Calculated properties

Within DFT-PBEsol, kotulskite (PdTe) (remark: without LO-TO splitting) is found to have a highest zone-center phonon frequency of 186 cm⁻¹.
Within DFT (r2SCAN), zinc-blende GaSb (F-43m) (at 3 GPa) is found to have a calculated smallest direct gap of 0.776 eV. In experiments on GaSb (sphalerite, F-43m) at ambient pressure, the band gap is 0.72 eV.
SiGe (P-4m2) was studied in DFT (r2SCAN), where its calculated smallest direct gap equals 0.705 eV.
Within DFT (r2SCAN), HfFe5 (F-43m) (at p = 5 GPa) is found to have a lattice constant a of 6.776 Å, a density of 9.774 g/cm³, a mean distance to the nearest neighbour of 2.527 Å, a shortest distance from Hf to its first shell of neighbours of 2.810 Å, a longest distance from Hf to its first shell of neighbours of 2.934 Å and a change in volume of -2.713 %.
RbK2Cu3Cl6 (C2/m) was studied in DFT-PBEsol (remark: doubtful), where its hole mass (harmonic mean over directions) equals 3.752 m_e.
Within r2SCAN+SOC, HfMoSi2C4 (P3m1) ((0001) plane strained biaxially by +2%) is found to have a volume of 13 Å³ per atom.
Within DFT-PBEsol, baddeleyite-type TiO2 (P21/c) (+1.5% biaxial strain in the (001) plane) is found to have a calculated band gap of 2.2 eV. In the lab, unstrained TiO2 (anatase, I41/amd) shows a band gap of 3.2 eV (bulk value).
Within MACE-MPA-0+D3(BJ) (machine-learned potential), Sc2SiGeSe6 (R3) ((0001) in-plane biaxial strain of -4.5%, no out-of-plane cell relaxation) is found to have a lowest optical phonon at the zone centre (negative if imaginary) of 90.49 cm⁻¹.
Within DFT-PBEsol, Mg3Hg4S5Se2 (R3m) is found to have a lowest optical phonon at the zone centre (negative if imaginary) of 16.97 cm⁻¹.
KHS (R3m) was studied in HSEsol, where its calculated band gap equals 4.2 eV.
Within DFT-PBEsol, SnSiO4 (P-42_1m) is found to have a calculated band gap of 2.0 eV.
Within MACE-MPA-0 (machine-learned potential), Cs2Hg3Hf2S8 (P-1) is found to have a bulk modulus of 10 GPa.
Within HSE06+D3(BJ), AsF4 (P1) (at 6 GPa) is found to have a calculated band gap of 6.6 eV.
Au2SbSe (Cm) was studied in DFT (LDA), where its density of states within about 0.4 eV of the Fermi level equals 0.376 states/eV per atom.
CuAuSn (I4/mmm) ((001) plane strained biaxially by +1.5%) was studied in hybrid DFT (HSE06) (remark: doubtful), where its energy relative to the unstrained cell equals 3.933 meV/atom.
TaSb4 (C2/c) was studied in rMS-RPBEl, where its density of states within about 0.2 eV of the Fermi level equals 0.456 states/eV per atom.
In3GaTe2SeS (Cm) (+4.5% shear strain between [001] and [010]) was studied in HSE06+D3(BJ), where its calculated band gap equals 1.1 eV.
Y2Ni2Al (Immm) was studied in hybrid DFT (HSE06), where its calculated band gap equals 0.0 eV.
Within hybrid DFT (HSE06), La3AlS6 (P3m1) is found to have a formation energy of -1.8 eV per atom.
W4S3Se5 (P3m1) (-1.2% biaxial strain in the (0001) plane) was studied in r2SCAN+D3(BJ), where its strain normal to the (0001) plane equals 0.473 %.
Within r2SCAN+SOC, τ-MnAl (under uniaxial strain of +1% in the [100] direction, other dimensions fixed) is found to have a net magnetic moment of 1.4 μB per atom.
Within DFT (r2SCAN), RbK2CuSe2 (I4/mmm) is found to have an onset of strong absorption (10 per μm) of 3.424 eV, a reflectance at 589 nm of 11.69 %, a refractive index at 589 nm of 2.039, an extinction coefficient at 589 nm of 0.011, a refractive index at 193 nm of 1.564 and an extinction coefficient at 193 nm of 1.004.
CaIn2Sn2 (P-3m1) was studied in DFT-PBEsol, where its volume equals 29 Å³ per atom.
LaPtAs (Cmcm) was studied in hybrid DFT (HSE06), where its density of states within about 0.4 eV of the Fermi level equals 0.258 states/eV per atom.